Calculated properties

Calculations on the initial uptake of tricarbonyl(trimethylenemethane)ruthenium after the inhibitor benzenethiol (100 Pa; a full layer wherever it stays) on adsorbate-free Ru(0001) against model SiOCH (methylated a-SiO2, 2.8 Si-bound CH3 and 1.4 OH per square nanometre) (precursor partial pressure 10 Pa) with transition-state theory on r2SCAN+rVV10 (no better than guessing on published processes) (remark: this method missed its lab check on sticking probabilities; first steps on ideal surfaces, not a film's selectivity; one patch of a glass that a learned potential made; the limits are for a further step that takes 1 s or no time; the slab may have a lower form; this approach missed its lab check on selectivity; uptake on Ru(0001) is rough; uptake on SiOCH may be too low) yield a lower bound on the uptake rate on Ru(0001) relative to that on SiOCH at 250 °C, as log10 of -1.5, a lower bound on the uptake rate on Ru(0001) relative to that on SiOCH at 350 °C, as log10 of -1.3, a maximum log10 ratio of uptake rates, Ru(0001) over SiOCH, at 250 °C (upper bound) of -0.1 and a maximum log10 ratio of uptake rates, Ru(0001) over SiOCH, at 350 °C (upper bound) of 2.1.